First-principles data

a free-standing (-111) film of 6 cation layers cut from monoclinic (P21/c) ZrO2 (with 2 H2O taken up on each face, doped with 1 Al for Zr and 1 interstitial H per 44 Å² cell, dopants in the outermost cation layer) was studied in r²SCAN on r²SCAN+rVV10 geometries (remark: not checked against measurements), where its E_sol (from α-Al2O3 and H2O, releasing m-ZrO2) equals 0.169 eV per Al.

Within r²SCAN on r²SCAN+rVV10 geometries, a free-standing (101) film of 6 cation layers cut from tetragonal (P42/nmc) HfO2 (indexed on a 3.6 × 3.6 × 5.2 Å cell, with 2 H2O taken up on each face, doped with 1 Al for Hf and 1 interstitial H per 45 Å² cell, dopants in the outermost cation layer at the face with the lower vacuum level before doping) (remark: not checked against measurements; the doped film is only metastable) is found to have an E_sol (from α-Al2O3 and H2O, releasing m-HfO2) of -0.630 eV per Al.